{"formula": "4H-CSi", "sg": "P6_3mc, #186", "case": "S_C–H_i, C_k site, net magnetic moment 0 μB when the charge is +3 and 1 μB when it is +2", "xc": "HSE", "remark": "a lower electronic state was found; it has rearranged away from the named sites; one charge is never the lowest (negative U); the pair isn't bound at some charges; from an extrapolated curve; such values missed their lab check", "energy released on relaxing charge state +2 from the equilibrium geometry of charge state +3 to its own [eV]": 1.00}
{"formula": "amorphous phase of In-Ga-Zn-O with 1:3:2 cation stoichiometry", "case": "Zn atom (bonded to 5 O; 3.46 Å from the defect) at an O vacancy (charge 0; the missing O was bonded to 2 Ga and 1 Zn; nearest metals Ga at 1.5 Å, Ga at 1.5 Å, Zn at 2.0 Å, Ga at 2.9 Å and Zn at 3.5 Å)", "xc": "LAK on r2SCAN geometries", "remark": "such values missed their lab check; a learned potential made the glass; the sign means little, as η is near 1", "⁶⁷Zn quadrupolar coupling constant C_Q [MHz]": -17.4}